Compound	Space group	System	Method	Remark	Top optical phonon [cm⁻¹]
CdSSeZn	P3m1	-	GGA-PBEsol	without LO-TO splitting	326
AgBiIn2Sn	P3m1	-	LDA	without LO-TO splitting	144
Fe2Pt	Cmmm	using the Fe2Co cell parameters	r²SCAN	doubtful; without LO-TO splitting	372
Pb4CdSnSe6	P-3m1	-	PET-MAD-S 1.6 (machine-learned potential)	without LO-TO splitting	165
Bi3GaHf2	P-4m2	-4.5% biaxial strain in (001), no Poisson relaxation	r²SCAN	without LO-TO splitting	213
Be2SSe2Zn	Cmc21	-	PET-MAD-S 1.6 (machine-learned potential)	without LO-TO splitting	549
O4PbSr2	P21/m	-	r²SCAN	without LO-TO splitting	644
Ba2BrN2	C2/c	under uniaxial strain of -1.6% in the [100] direction	PET-MAD-S 1.6 (machine-learned potential)	without LO-TO splitting	1349
Al3As2InN2	P3m1	at 20 GPa	PET-MAD-S 1.6 (machine-learned potential)	without LO-TO splitting	816
CuRhTe4	P2/m	at 2 GPa	HSE	without LO-TO splitting	234
Cd3Se3TeZn	Cm	under uniaxial strain of -1.5% in the [100] direction	Stillinger-Weber (force field)	without LO-TO splitting	298
Mg5O6Zn	P-6m2	-	GGA-PBEsol	without LO-TO splitting	618